Simulation summary

When Cu6InO8Cl (space group Fm-3m) is calculated with DFT (r2SCAN), the main component V_zz of the EFG tensor at O is -8.72 ×10²¹ V/m², the quadrupole asymmetry parameter for oxygen is 0.06, the magnitude of C_Q(O) is 5.40 MHz and the frequency of the uppermost O NQR line is 1.62 MHz.
We ran DFT (r2SCAN) on SrYS2 (space group P4/mmm) and found that its main component V_zz of the EFG tensor at Sr is 0.53 ×10²¹ V/m², its quadrupole asymmetry parameter for strontium is 0.00, its magnitude of C_Q(Sr) is 3.92 MHz, its frequency of the uppermost Sr NQR line is 0.653 MHz, its main component V_zz of the EFG tensor at Y is -0.06 ×10²¹ V/m² and its quadrupole asymmetry parameter for yttrium is 0.00.
We ran DFT (r2SCAN) on Cr2CAs (space group P6_3/mmc) and found that its main component V_zz of the EFG tensor at Cr is 0.48 ×10²¹ V/m², its quadrupole asymmetry parameter for chromium is 0.00, its magnitude of C_Q(Cr) is 1.74 MHz, its frequency of the uppermost Cr NQR line is 0.871 MHz, its main component V_zz of the EFG tensor at C is 0.32 ×10²¹ V/m² and its quadrupole asymmetry parameter for carbon is 0.00.
When Ag2Hf(PO4)2 (space group P-3) is calculated with DFT (r2SCAN), the main component V_zz of the EFG tensor at Ag is -9.54 ×10²¹ V/m², the quadrupole asymmetry parameter for silver is 0.00, the main component V_zz of the EFG tensor at Hf is -3.90 ×10²¹ V/m², the quadrupole asymmetry parameter for hafnium is 0.00, the magnitude of C_Q(Hf) is 317 MHz and the frequency of the uppermost Hf NQR line is 68.0 MHz.
When Cs2AgCeCl6 (space group Fm-3m) is calculated with r2SCAN+U, the main component V_zz of the EFG tensor at Cs is 0.00 ×10²¹ V/m², the main component V_zz of the EFG tensor at Ag is 0.00 ×10²¹ V/m², the main component V_zz of the EFG tensor at Ce is 0.00 ×10²¹ V/m², the main component V_zz of the EFG tensor at Cl is 4.47 ×10²¹ V/m², the quadrupole asymmetry parameter for chlorine is 0.00 and the magnitude of C_Q(Cl) is 8.84 MHz.
We ran DFT (r2SCAN) on Ca2Ag2Zn3 (space group C2/m) and found that its main component V_zz of the EFG tensor at Ca is -0.91 ×10²¹ V/m², its quadrupole asymmetry parameter for calcium is 0.98, its magnitude of C_Q(Ca) is 0.896 MHz, its frequency of the uppermost Ca NQR line is 0.172 MHz, its main component V_zz of the EFG tensor at Ag is 9.63 ×10²¹ V/m² and its quadrupole asymmetry parameter for silver is 0.52.
We ran DFT (r2SCAN) on Y2Pt4AuSi3 (space group P-4m2) and found that its main component V_zz of the EFG tensor at Y is 5.58 ×10²¹ V/m² and its quadrupole asymmetry parameter for yttrium is 0.23.
We ran DFT (r2SCAN) on Y6Ag5Sb (space group Immm) and found that its main component V_zz of the EFG tensor at Sb is -3.25 ×10²¹ V/m², its quadrupole asymmetry parameter for antimony is 0.62, its magnitude of C_Q(Sb) is 42.7 MHz and its frequency of the uppermost Sb NQR line is 12.0 MHz.
We ran DFT (r2SCAN) on Rh2CrGa (space group P4/mmm) and found that its main component V_zz of the EFG tensor at Rh is -0.10 ×10²¹ V/m², its quadrupole asymmetry parameter for rhodium is 0.59, its main component V_zz of the EFG tensor at Cr is -0.22 ×10²¹ V/m², its quadrupole asymmetry parameter for chromium is 0.00, its magnitude of C_Q(Cr) is 0.805 MHz and its frequency of the uppermost Cr NQR line is 0.402 MHz.
When Zr2CuGe (space group P2_1/m) is calculated with DFT (r2SCAN), the main component V_zz of the EFG tensor at Cu is -1.19 ×10²¹ V/m², the quadrupole asymmetry parameter for copper is 0.89, the magnitude of C_Q(Cu) is 6.35 MHz, the frequency of the uppermost Cu NQR line is 3.56 MHz, the main component V_zz of the EFG tensor at Ge is -0.87 ×10²¹ V/m² and the quadrupole asymmetry parameter for germanium is 0.49.
We ran DFT (r2SCAN) on Zr2Ag2Al (space group Cmmm) and found that its main component V_zz of the EFG tensor at Zr is 0.94 ×10²¹ V/m², its quadrupole asymmetry parameter for zirconium is 0.91, its magnitude of C_Q(Zr) is 3.99 MHz, its frequency of the uppermost Zr NQR line is 1.07 MHz, its main component V_zz of the EFG tensor at Ag is 1.43 ×10²¹ V/m² and its quadrupole asymmetry parameter for silver is 0.78.
When K3NpSn2S6 (space group C2/m) is calculated with r2SCAN+rVV10, the main component V_zz of the EFG tensor at Sn is -0.13 ×10²¹ V/m² and the quadrupole asymmetry parameter for tin is 0.78.
When Sr3TiO5 (space group I4/mcm) is calculated with DFT (r2SCAN), the main component V_zz of the EFG tensor at Ti is -2.98 ×10²¹ V/m², the quadrupole asymmetry parameter for titanium is 0.00, the magnitude of C_Q(Ti) is 17.8 MHz and the frequency of the uppermost Ti NQR line is 3.81 MHz.
When CeCo4B4 (space group P42/nmc) is calculated with DFT (r2SCAN), the main component V_zz of the EFG tensor at Co is 1.68 ×10²¹ V/m², the quadrupole asymmetry parameter for cobalt is 0.95, the magnitude of C_Q(Co) is 17.0 MHz, the frequency of the uppermost Co NQR line is 3.29 MHz, the main component V_zz of the EFG tensor at B is -0.46 ×10²¹ V/m² and the quadrupole asymmetry parameter for boron is 0.35.
We ran DFT (r2SCAN) on Ce2InGe2 (space group P4/mbm) and found that its main component V_zz of the EFG tensor at In is -10.2 ×10²¹ V/m², its quadrupole asymmetry parameter for indium is 0.00, its magnitude of C_Q(In) is 190 MHz, its frequency of the uppermost In NQR line is 31.7 MHz, its main component V_zz of the EFG tensor at Ge is -11.5 ×10²¹ V/m² and its quadrupole asymmetry parameter for germanium is 0.05.
We ran DFT (r2SCAN) on LaPd2Al2 (space group I4/mmm) and found that its main component V_zz of the EFG tensor at La is 8.36 ×10²¹ V/m², its quadrupole asymmetry parameter for lanthanum is 0.00, its magnitude of C_Q(La) is 41.6 MHz, its frequency of the uppermost La NQR line is 8.92 MHz, its main component V_zz of the EFG tensor at Pd is -2.38 ×10²¹ V/m² and its quadrupole asymmetry parameter for palladium is 0.00.
We ran DFT (r2SCAN) on Sc6Rh2Pd (space group Fmmm) and found that its main component V_zz of the EFG tensor at Rh is -2.49 ×10²¹ V/m², its quadrupole asymmetry parameter for rhodium is 0.18, its main component V_zz of the EFG tensor at Pd is 0.57 ×10²¹ V/m², its quadrupole asymmetry parameter for palladium is 0.91, its magnitude of C_Q(Pd) is 9.14 MHz and its frequency of the uppermost Pd NQR line is 2.45 MHz.
When Ca2Pt6As (space group C2/m) is calculated with DFT (r2SCAN), the main component V_zz of the EFG tensor at Ca is 0.60 ×10²¹ V/m², the quadrupole asymmetry parameter for calcium is 0.03, the magnitude of C_Q(Ca) is 0.590 MHz, the frequency of the uppermost Ca NQR line is 0.126 MHz, the main component V_zz of the EFG tensor at As is -5.55 ×10²¹ V/m² and the quadrupole asymmetry parameter for arsenic is 0.30.
When RbPtAtO6 (space group P312) is calculated with DFT (r2SCAN), the main component V_zz of the EFG tensor at Rb is -7.14 ×10²¹ V/m², the quadrupole asymmetry parameter for rubidium is 0.00, the magnitude of C_Q(Rb) is 23.0 MHz, the frequency of the uppermost Rb NQR line is 11.5 MHz, the main component V_zz of the EFG tensor at At is 20.8 ×10²¹ V/m² and the quadrupole asymmetry parameter for astatine is 0.00.
We ran r2SCAN+rVV10 on C14H16NiO2P2Se4 (space group P-1) and found that its main component V_zz of the EFG tensor at Ni is -18.6 ×10²¹ V/m², its quadrupole asymmetry parameter for nickel is 0.04, its magnitude of C_Q(Ni) is 73.0 MHz, its frequency of the uppermost Ni NQR line is 36.5 MHz, its main component V_zz of the EFG tensor at P is 4.92 ×10²¹ V/m² and its quadrupole asymmetry parameter for phosphorus is 0.88.
We ran DFT (r2SCAN) on BaAlSn (space group P6_3/mmc) and found that its main component V_zz of the EFG tensor at Al is 0.48 ×10²¹ V/m², its quadrupole asymmetry parameter for aluminum is 0.00, its magnitude of C_Q(Al) is 1.70 MHz, its frequency of the uppermost Al NQR line is 0.511 MHz, its main component V_zz of the EFG tensor at Sn is -3.70 ×10²¹ V/m² and its quadrupole asymmetry parameter for tin is 0.00.
We ran DFT (r2SCAN) on SrAg3Al3 (space group P2_1/m) and found that its main component V_zz of the EFG tensor at Sr is -2.22 ×10²¹ V/m², its quadrupole asymmetry parameter for strontium is 0.23, its magnitude of C_Q(Sr) is 16.4 MHz and its frequency of the uppermost Sr NQR line is 2.71 MHz.
We ran r2SCAN+U on Sr2DyCu2GaO7 (space group Ima2) and found that its main component V_zz of the EFG tensor at Sr is -3.24 ×10²¹ V/m², its quadrupole asymmetry parameter for strontium is 0.52, its magnitude of C_Q(Sr) is 23.9 MHz, its frequency of the uppermost Sr NQR line is 3.90 MHz, its main component V_zz of the EFG tensor at Cu is -9.57 ×10²¹ V/m² and its quadrupole asymmetry parameter for copper is 0.04.
We ran DFT (r2SCAN) on LaMgAg (space group P-62m) and found that its main component V_zz of the EFG tensor at La is -2.05 ×10²¹ V/m², its quadrupole asymmetry parameter for lanthanum is 0.66, its magnitude of C_Q(La) is 10.2 MHz, its frequency of the uppermost La NQR line is 2.09 MHz, its main component V_zz of the EFG tensor at Mg is -0.20 ×10²¹ V/m² and its quadrupole asymmetry parameter for magnesium is 0.52.